DFT results

alpha-cristobalite SiO<sub>2</sub> (101) surface, single silanol coverage 4.9 /nm², reaction O-TaCl4* + AlEt3 → O-TaEtCl3* + AlEt2Cl (ligand swap with a co-reactant; following O-H* + TaCl5 → O-TaCl4* + HCl; the grafted Ta is bonded to one O and one OH of the surface), 1.63 nm² slab cell by HSE06-D3(BJ)//r²SCAN+rVV10 (remark: not checked against measurements) → adsorption energy before reaction (negative if bound) -1.40 eV, reaction energy (from the separated reactants to the separated products) -0.45 eV, reaction energy (from the separated reactants to the separated products, at the best site found) -0.56 eV, reaction energy (from the separated reactants to the adsorbed products, before desorption) -1.87 eV, desorption energy of the gaseous product 1.42 eV